Simulation summary

formula; space group; case; lab value; theory; remark; result
ScOs2; P63/mmc; -; -; r2SCAN meta-GGA; -; formation energy -0.44 eV/atom
indium gallium selenide (In2GaSe3); Cm, No. 8; -; -; PET-OMat-S+D3(BJ) (machine-learned potential); -; volume 27.8 Å³/atom
rutile GeO2; P42/mnm; (100) surface, 6.6 Å film; -; DFT (PBE); -; electron affinity 6.05 eV
tin tungstate; I41md, No. 109; -; -; DFT-LDA; doubtful: it includes the strain energy of another functional's geometry; energy of mixing from SnO2 and WO2 in the P42/mnm structure 119.3 meV/atom
gallium(II) sulfide; -; 2D sheet; -; DFT (PBEsol); -; electron affinity 3.99 eV
aluminum gallium selenide (AlGa3Se4); P3m1, No. 156; -; -; PET-OMAD-S+D3(BJ) (machine-learned potential); -; volume 23.0 Å³/atom
Ge5SiN8; Pm, No. 6; -; -; vdW-DF-cx; -; "calculated widest gap near the Fermi level 2.230 eV; calculated gap between filled and empty levels 2.230 eV"
lithium nickel phosphide (LiNiP); -; thin film exposing the (100) face, ca. 8 Å thick, in the ordered crystal's own setting, outermost Li sites occupied by Cd; -; DFT (PBE); -; work function 4.53 eV
indium aluminum nitride (InAlN2); P3m1, No. 156; neutral N vacancy (next to 3 Al and 1 In), +1.5% biaxial strain in the (0001) plane of the ordered structure, 36-atom supercell, referenced to the pure elements; -; DFT (PBE); -; formation energy 3.26 eV
Ge3Si; Cm, No. 8; Ga dopant on a Ge site (site 2 of 6), 1/24 substitution; -; DFT (PBE); -; "lattice constant a 14.94 Å; lattice constant b 4.002 Å; lattice constant c 6.933 Å; mean distance from the doped site to its 4 nearest neighbours 2.448 Å; change in volume per atom 0.022 %"
rhombohedral germanium telluride; -; (11-20) facet, 10.4 Å thick layer; bulk GeTe (R3m): optical gap 0.8 eV (crystalline, approximate absorption edge, probably Burstein-shifted above the true gap); HSE06@PBE; -; calculated band gap 0.82 eV
PtPdZn2 intermetallic; Pmmm, No. 47; (110) facet, 8.7 Å thick layer; -; DFT (PBE); -; work function 4.80 eV